DFT results

crystal & symmetry & method & formation energy per atom [eV per atom] \\
\hline
Zn$_6$NPBi$_2$ & Fm-3m & PBEsol & 0.3 \\